First-principles data

crystal; theory; formation energy [eV per atom]; experiment
B1 baria; revPBE+D3; -2.60; formation enthalpy -553.5 kJ/mol (NaCl type, 298 K)